{"compound": "Si3C2Sn", "space_group": "P3m1", "system": "O dopant on a C site (site 2 of 4), 1 in 12", "method": "r2SCAN", "ΔE_sub [eV]": -2.99}
{"compound": "Al2Ni3Ca", "space_group": "P6/mmm", "system": "Ba dopant on a Ca site, 1 in 6", "method": "PBEsol", "ΔE_sub [eV]": 1.11}
{"compound": "Al6N3P2As", "space_group": "Pm", "system": "Sn dopant on an As site, 1 in 4", "method": "HSE06", "remark": "doubtful: it includes the strain energy of another functional's geometry", "ΔE_sub [eV]": 2.79}
{"compound": "CuMgCa", "space_group": "Pbcm", "system": "In dopant on a Mg site, 1 in 8", "method": "PBEsol", "ΔE_sub [eV]": -0.61}
{"compound": "Ba2AuGa3Al4", "space_group": "P-4m2", "system": "Sr substituting for Ba, 1 in 8", "method": "rMS-RPBEl", "remark": "doubtful: it includes the strain energy of another functional's geometry", "ΔE_sub [eV]": 0.03}
{"compound": "C15 Al2Sc", "system": "Cd dopant on an Al site, 1 in 16", "method": "r2SCAN", "ΔE_sub [eV]": 0.76}
{"compound": "LaCa3Sr2Te6", "space_group": "C2/m", "system": "K dopant on a Sr site, 1 in 6", "method": "PBEsol", "ΔE_sub [eV]": 0.90}
{"compound": "Sn8Ge7Si", "space_group": "P1", "system": "Al dopant on a Ge site (site 6 of 7), 1 in 14", "method": "HSE06", "ΔE_sub [eV]": -0.12}
{"compound": "Na2ScSbSe4", "space_group": "P2/m", "system": "Sn substituting for Sb, 1 in 4", "method": "PBEsol", "ΔE_sub [eV]": -0.14}
{"compound": "Sc10Sb3Te3", "space_group": "P-62m", "system": "I substituting for Te, 1 in 6", "method": "OFR2", "ΔE_sub [eV]": 1.42}
{"compound": "TlFrCl3", "space_group": "Fm-3m", "system": "Sn dopant on a Tl site (site 1 of 2), 1 in 8", "method": "r2SCAN", "remark": "doubtful", "ΔE_sub [eV]": -0.77}
{"compound": "Al2MoWN4", "space_group": "P3m1", "system": "P dopant on a N site (next to 4 Al), 1 in 16", "method": "PBEsol", "ΔE_sub [eV]": 4.91}
{"compound": "TiTaAl4", "space_group": "Cmcm", "system": "Sc substituting for Ti, 1 in 6", "method": "TM", "remark": "doubtful: it includes the strain energy of another functional's geometry", "ΔE_sub [eV]": -0.01}
{"compound": "AgP3O8", "space_group": "C2/m", "system": "Cu dopant on an Ag site, 1 in 4", "method": "HSE06", "ΔE_sub [eV]": -0.03}
{"compound": "Ti3Ge", "space_group": "I4/mmm", "system": "Al substituting for Ge, 1 in 9", "method": "PET-OMat-S (machine-learned potential)", "ΔE_sub [eV]": 0.49}
{"compound": "MgK2C2O6", "space_group": "R-3m", "system": "Al dopant on a C site, 1 in 8", "method": "PBEsol", "ΔE_sub [eV]": 0.61}
{"compound": "HgMgO2", "space_group": "R-3m", "system": "Cu dopant on a Mg site, 1 in 13", "method": "r2SCAN+rVV10", "ΔE_sub [eV]": 5.22}
{"compound": "Sn2Ge7Si7", "space_group": "Pm", "system": "Al dopant on a Sn site (next to 3 Ge and 1 Si), 1 in 4", "method": "PET-OMAD-S (machine-learned potential)", "ΔE_sub [eV]": -0.02}
{"compound": "monoclinic indium orthovanadate", "space_group": "C2/m", "system": "Zr dopant on a vanadium site (site 1 of 2), 1 in 4", "method": "r2SCAN+rVV10", "ΔE_sub [eV]": 0.21}
{"compound": "Ni2ZrGe2", "space_group": "I4/mmm", "system": "Si substituting for Ge, 1 in 10", "method": "PET-MAD-S 1.6 (machine-learned potential)", "ΔE_sub [eV]": -0.68}
{"compound": "kesterite copper zinc tin selenide", "system": "B dopant on a Sn site, 1 in 4", "method": "r2SCAN+SOC", "remark": "doubtful: it includes the strain energy of another functional's geometry", "ΔE_sub [eV]": 1.38}
{"compound": "monoclinic zirconium(IV) oxide", "system": "Sn dopant on a Zr site, 1 in 8", "method": "HSE06", "ΔE_sub [eV]": 6.31}
{"compound": "wurtzite magnesium selenide", "system": "Hf dopant on a Mg site, 1 in 24", "method": "r2SCAN", "ΔE_sub [eV]": 3.17}
{"compound": "Cs2ThCl6", "space_group": "Fm-3m", "system": "Rb substituting for Cs, 1 in 8", "method": "PBEsol", "ΔE_sub [eV]": 0.27}